We ran MACE-MPA-0 (machine-learned potential) on the Ir-Co compound IrCo2 (P-3m1, #164) (+1.6% biaxial strain parallel to (0001)) and found that its elastic strain energy is 10.88 meV/atom and its half-trace of the in-plane stress tensor (compression negative) is 8.410 GPa.

When MgGeN2 (R-3m) (+1% uniaxial strain along [1-100], other dimensions held) is calculated with PET-OMat-S+D3(BJ) (machine-learned potential), the elastic strain energy is 1.251 meV/atom and the uniaxial stress σ (positive in tension) is 4.226 GPa.

When the lithium platinum hydride Li2PtH6 (Fm-3m, #225) (uniaxial strain ε = +2% along [110]) is calculated with GGA-PBEsol, the elastic strain energy is 0.481 meV/atom and the uniaxial stress σ (positive in tension) is 1.231 GPa.

When the barium niobium oxide Ba2Nb5O9 (P4/mmm, #123) ((100) biaxial strain, ε∥ = +2.25%, ε⊥ = 0) is calculated with SevenNet-l3i5 (machine-learned potential), the elastic strain energy is 16.00 meV/atom and the half-trace of the in-plane stress tensor (compression negative) is 7.718 GPa.

When ordered Cd0.4Hg0.6S0.4Se0.6 (Cm, #8) ((100) biaxial strain, ε∥ = -3.6%, ε⊥ = 0) is calculated with GGA-PBEsol, the elastic strain energy is 29.88 meV/atom and the half-trace of the in-plane stress tensor (compression negative) is -5.068 GPa.

We ran SevenNet-l3i5 (machine-learned potential) on rhombohedral perovskite LaCuO3 (uniaxial strain ε = -2% along [0001]) and found that its elastic strain energy is 2.524 meV/atom and its uniaxial stress σ (positive in tension) is -3.423 GPa.

When ordered In0.2Al0.8As0.8Sb0.2 (I-4m2, #119) (+1.6% biaxial strain parallel to (001)) is calculated with MACE-MPA-0 (machine-learned potential), the elastic strain energy is 2.896 meV/atom and the half-trace of the in-plane stress tensor (compression negative) is 1.109 GPa.

When the indium gallium aluminum antimonide InGaAlSb3 (Cm, #8) (uniaxial strain ε = -1.5% along [001]) is calculated with SevenNet-0 (machine-learned potential), the elastic strain energy is 0.708 meV/atom and the uniaxial stress σ (positive in tension) is -0.461 GPa.